| compound | space group | case | method | p-type Seebeck coefficient S (10¹⁹ cm⁻³, 300 K, AMSET) [μV K⁻¹] | (S²σ)_max for hole doping (AMSET, T = 300 K) [μW/(cm K²)] | maximum p-type power factor along the best axis at room temperature from AMSET [μW/(cm K²)] | ratio of the maximum p-type power factor along the best axis to the worst-axis power factor at the same carrier concentration (AMSET, 300 K) | ZT_max (p-type, T = 300 K, κph assumed) |
|---|---|---|---|---|---|---|---|---|
| Ge₃Ir₂Te₃ | R-3 | temperature: 300, bands: hse06, carriers: holes, doping: 19 | AMSET without the carriers' screening of phonons (r²SCAN's bands fitted to HSE06's, with spin-orbit coupling) | 94 | 7.8 | 8.2 | 1.2 | 0.20 |